First-principles data

ZrCuSi (P4/nmm) by r²SCAN → shear modulus G 97.6 GPa, Young's modulus of elasticity 242 GPa, Poisson's ratio ν 0.24, theoretical density 6.50 g/cm^3, bulk modulus under hydrostatic loading 154 GPa, universal elastic anisotropy (A_U) 0.16
orthorhombic Ba₂In₅As₅ (Pnma, No. 62) by r2SCAN+rVV10 → shear modulus G 28.3 GPa, Young's modulus of elasticity 70.7 GPa, Poisson's ratio ν 0.25, theoretical density 5.98 g/cm^3, bulk modulus under hydrostatic loading 46.8 GPa, universal elastic anisotropy (A_U) 0.15
orthorhombic Zr₂NiAl₅ (Pbam, No. 55) by r²SCAN → shear modulus G 86.0 GPa, Young's modulus of elasticity 208 GPa, Poisson's ratio ν 0.21, theoretical density 4.78 g/cm^3, bulk modulus under hydrostatic loading 121 GPa, universal elastic anisotropy (A_U) 0.08
orthorhombic cesium tetrachlorocuprate (Pnma, No. 62) by r2SCAN+rVV10 → shear modulus G 6.3 GPa, Young's modulus of elasticity 16.7 GPa, Poisson's ratio ν 0.33, theoretical density 3.54 g/cm^3, bulk modulus under hydrostatic loading 16.8 GPa, universal elastic anisotropy (A_U) 1.3 [experiment: bulk modulus 15 GPa]
monoclinic La₂Ni₂In₃ (C2/m, No. 12) by r²SCAN → shear modulus G 26.7 GPa, Young's modulus of elasticity 71.5 GPa, Poisson's ratio ν 0.34, theoretical density 7.78 g/cm^3, bulk modulus under hydrostatic loading 73.5 GPa, universal elastic anisotropy (A_U) 0.81
tetragonal NaAlGe (P4/nmm, No. 129) by r²SCAN → shear modulus G 26.7 GPa, Young's modulus of elasticity 66.2 GPa, Poisson's ratio ν 0.24, theoretical density 3.22 g/cm^3, bulk modulus under hydrostatic loading 41.0 GPa, universal elastic anisotropy (A_U) 0.39
tetragonal BaLa₂MnSe₅ (I4/mcm, No. 140) by r2SCAN+rVV10 → shear modulus G 26.8 GPa, Young's modulus of elasticity 68.8 GPa, Poisson's ratio ν 0.28, theoretical density 5.83 g/cm^3, bulk modulus under hydrostatic loading 52.9 GPa, universal elastic anisotropy (A_U) 0.06
monoclinic rhenium dioxide trifluoride (P2₁/c, No. 14) by r2SCAN+rVV10 → shear modulus G 15.4 GPa, Young's modulus of elasticity 36.8 GPa, Poisson's ratio ν 0.20, theoretical density 5.81 g/cm^3, bulk modulus under hydrostatic loading 20.0 GPa, universal elastic anisotropy (A_U) 0.59
V3Se2S2 (C2/m) by r²SCAN → shear modulus G 55.3 GPa, Young's modulus of elasticity 133 GPa, Poisson's ratio ν 0.20, theoretical density 4.89 g/cm^3, bulk modulus under hydrostatic loading 74.1 GPa, universal elastic anisotropy (A_U) 0.25
tetragonal Ti₂VPtN (P4/mmm, No. 123) by r²SCAN → shear modulus G 121 GPa, Young's modulus of elasticity 307 GPa, Poisson's ratio ν 0.26, theoretical density 8.96 g/cm^3, bulk modulus under hydrostatic loading 218 GPa, universal elastic anisotropy (A_U) 0.24
monoclinic La₂RhZn₂ (C2/m, No. 12) by r²SCAN → shear modulus G 18.1 GPa, Young's modulus of elasticity 49.2 GPa, Poisson's ratio ν 0.36, theoretical density 6.96 g/cm^3, bulk modulus under hydrostatic loading 56.4 GPa, universal elastic anisotropy (A_U) 0.56
monoclinic Mg₃Te₂Se (Cc, No. 9) by r2SCAN+rVV10 → shear modulus G 14.4 GPa, Young's modulus of elasticity 38.8 GPa, Poisson's ratio ν 0.35, theoretical density 3.67 g/cm^3, bulk modulus under hydrostatic loading 42.3 GPa, universal elastic anisotropy (A_U) 1.1
tetragonal Hf₂FeRh (P4/mmm, No. 123) by r²SCAN → shear modulus G 63.3 GPa, Young's modulus of elasticity 169 GPa, Poisson's ratio ν 0.34, theoretical density 13 g/cm^3, bulk modulus under hydrostatic loading 172 GPa, universal elastic anisotropy (A_U) 0.05
monoclinic Sr₄O(SeO₃)Se₂ (Pm, No. 6) by r²SCAN → shear modulus G 22.0 GPa, Young's modulus of elasticity 57.6 GPa, Poisson's ratio ν 0.31, theoretical density 4.44 g/cm^3, bulk modulus under hydrostatic loading 50.2 GPa, universal elastic anisotropy (A_U) 0.86
monoclinic Ca₃Si₂P₄ (P2₁/c, No. 14) by r²SCAN → shear modulus G 45.0 GPa, Young's modulus of elasticity 109 GPa, Poisson's ratio ν 0.21, theoretical density 2.53 g/cm^3, bulk modulus under hydrostatic loading 61.7 GPa, universal elastic anisotropy (A_U) 0.24
WMo3 (Immm) by r²SCAN → shear modulus G 135 GPa, Young's modulus of elasticity 351 GPa, Poisson's ratio ν 0.29, theoretical density 12.5 g/cm^3, bulk modulus under hydrostatic loading 285 GPa, universal elastic anisotropy (A_U) 0.16
Sr3CaS4 (P4/mmm) by r2SCAN+rVV10 → shear modulus G 37.5 GPa, Young's modulus of elasticity 92.1 GPa, Poisson's ratio ν 0.23, theoretical density 3.42 g/cm^3, bulk modulus under hydrostatic loading 56.1 GPa, universal elastic anisotropy (A_U) 0.52
rhombohedral Cu₃VTe₃S (R3m, No. 160) by r²SCAN → shear modulus G 23.1 GPa, Young's modulus of elasticity 57.5 GPa, Poisson's ratio ν 0.25, theoretical density 5.65 g/cm^3, bulk modulus under hydrostatic loading 37.5 GPa, universal elastic anisotropy (A_U) 0.07
BaPd4Si4 (I4/m) by r²SCAN → shear modulus G 41.2 GPa, Young's modulus of elasticity 110 GPa, Poisson's ratio ν 0.34, theoretical density 6.81 g/cm^3, bulk modulus under hydrostatic loading 115 GPa, universal elastic anisotropy (A_U) 1.6
orthorhombic SrCaPtAg (Amm2, No. 38) by r²SCAN → shear modulus G 21.9 GPa, Young's modulus of elasticity 57.0 GPa, Poisson's ratio ν 0.30, theoretical density 6.75 g/cm^3, bulk modulus under hydrostatic loading 47.2 GPa, universal elastic anisotropy (A_U) 0.32
Ag2NiCr2Se6 (C2/m) by r²SCAN → shear modulus G 16.7 GPa, Young's modulus of elasticity 45.9 GPa, Poisson's ratio ν 0.37, theoretical density 6.27 g/cm^3, bulk modulus under hydrostatic loading 53.1 GPa, universal elastic anisotropy (A_U) 4.3
tetragonal LaPd₄Si₂ (P4₂/mnm, No. 136) by r²SCAN → shear modulus G 50.1 GPa, Young's modulus of elasticity 135 GPa, Poisson's ratio ν 0.35, theoretical density 8.65 g/cm^3, bulk modulus under hydrostatic loading 145 GPa, universal elastic anisotropy (A_U) 0.69
orthorhombic CaMg₇Cu₅ (Imm2, No. 44) by r²SCAN → shear modulus G 27.1 GPa, Young's modulus of elasticity 70.8 GPa, Poisson's ratio ν 0.31, theoretical density 3.80 g/cm^3, bulk modulus under hydrostatic loading 61.1 GPa, universal elastic anisotropy (A_U) 1.4
tetragonal CaIr₂GaGe (P4/nmm, No. 129) by r²SCAN → shear modulus G 48.0 GPa, Young's modulus of elasticity 130 GPa, Poisson's ratio ν 0.35, theoretical density 10.5 g/cm^3, bulk modulus under hydrostatic loading 145 GPa, universal elastic anisotropy (A_U) 0.21
MoMnRh6 (P4/mmm) by r²SCAN → shear modulus G 150 GPa, Young's modulus of elasticity 376 GPa, Poisson's ratio ν 0.25, theoretical density 11.5 g/cm^3, bulk modulus under hydrostatic loading 255 GPa, universal elastic anisotropy (A_U) 0.45
Sr2Ir2GaSn3 (Cm) by r²SCAN → shear modulus G 34.5 GPa, Young's modulus of elasticity 88.4 GPa, Poisson's ratio ν 0.28, theoretical density 8.65 g/cm^3, bulk modulus under hydrostatic loading 63.4 GPa, universal elastic anisotropy (A_U) 0.93
LaMgPd2Ga2 (P-3m1) by r²SCAN → shear modulus G 33.6 GPa, Young's modulus of elasticity 89.5 GPa, Poisson's ratio ν 0.33, theoretical density 7.23 g/cm^3, bulk modulus under hydrostatic loading 87.4 GPa, universal elastic anisotropy (A_U) 2.4
cubic Ti₃Cu₃N (Fd3̄m, No. 227) by r²SCAN → shear modulus G 82.6 GPa, Young's modulus of elasticity 215 GPa, Poisson's ratio ν 0.30, theoretical density 6.67 g/cm^3, bulk modulus under hydrostatic loading 178 GPa, universal elastic anisotropy (A_U) 0.08
tetragonal SrRuIrGe₂ (I4̄m2, No. 119) by r²SCAN → shear modulus G 65.8 GPa, Young's modulus of elasticity 161 GPa, Poisson's ratio ν 0.23, theoretical density 9.14 g/cm^3, bulk modulus under hydrostatic loading 93.4 GPa, universal elastic anisotropy (A_U) 0.40
rhombohedral ordered AgIn₀.₅Ga₀.₅ (R3m, No. 160) by r²SCAN → shear modulus G 9.0 GPa, Young's modulus of elasticity 25.9 GPa, Poisson's ratio ν 0.44, theoretical density 8.79 g/cm^3, bulk modulus under hydrostatic loading 73.4 GPa, universal elastic anisotropy (A_U) 32
C14 Laves phase KAg₂ by r²SCAN → shear modulus G 17.3 GPa, Young's modulus of elasticity 45.1 GPa, Poisson's ratio ν 0.30, theoretical density 5.86 g/cm^3, bulk modulus under hydrostatic loading 38.2 GPa, universal elastic anisotropy (A_U) 0.07
tetragonal Pt₅AgSi (P4/mmm, No. 123) by r²SCAN → shear modulus G 61.6 GPa, Young's modulus of elasticity 169 GPa, Poisson's ratio ν 0.37, theoretical density 16.9 g/cm^3, bulk modulus under hydrostatic loading 217 GPa, universal elastic anisotropy (A_U) 0.86